DFT results

DFT-LDA gives Cd_Bi in Ag3Bi in Pm-3m (1 in 8) (remark: doubtful) an electronic DOS in a window of about ±0.4 eV centered on the Fermi energy of 0.254 states/eV per atom.
r²SCAN predicts that a freestanding sheet of PdTa2S6 has a theoretical bandgap of 0.0 eV.
rev-vdW-DF2 predicts that a freestanding sheet of MnNiP2S6 in C2 (2 layers) has a theoretical bandgap of 0.0 eV.
GGA-PBE predicts that In2Ga4AlAuSb8 in Cm has an average volume per atom of 32 Å³/atom.
rigid-ion Morse (force field) gives the (100) surface of ordered Sr0.5Ca0.5TiO3 in I-42m (10.9 Å film) a surface energy γ of 1.6 J/m2.
GGA-PBE predicts that As_S in a sheet of zirconium disulfide (under +1% of biaxial strain in its plane, 12.5% As) has a vertical distance between the top and bottom atoms of 3.118 angstrom, an average distance from the dopant site to its 3 nearest neighbors of 2.734 angstrom and a relative variation of the area per atom of 0.000 %.
GGA-PBEsol predicts that N_i^0 in TaNb2N3 in P-6m2 (24-atom cell) (remark: doubtful) has an electronic DOS in a window of about ±0.4 eV centered on the Fermi energy of 0.207 states/eV per atom.
GGA-PBEsol predicts that the (10-10) surface of LiMg2 in P-3m1 (10.9 Å film) has an electronic DOS in a window of about ±0.2 eV centered on the Fermi energy of 0.476 states/eV per atom.